Compound & Case & Theory & Remark & Result \\
\hline
Mg/Hf co-doped zinc-blende AlN (4.17% Mg and 4.17% Hf, as fractions of cation sites) & stress-free, one quasi-random Al44Mg2Hf2N48 cell & DFT (PBEsol) & not checked against measurements & a 4.413 Å \\
reaction Ru(CH2CHCHCH2)(PhEt)* → Ru(CH2CHCHCH)(PhEt)* + H* on Ru(10-11) & PhEt: ethylbenzene & harmonic transition-state theory on rev-vdW-DF2 & this method missed its lab check on barriers; the barrier may be far too high, as the path may not begin at the reactant's lowest pose & log10 of the forward rate coefficient in s⁻¹ at 200 °C 5.7; log10 of the forward rate coefficient in s⁻¹ at 300 °C 7.1; log10 of the forward rate coefficient in s⁻¹ at 400 °C 8.2; base-10 logarithm of the per-site reverse rate constant in s⁻¹ at 300 °C and unit coverages 5.8; base-10 logarithm of the reactive sticking coefficient at 300 °C 0.0 \\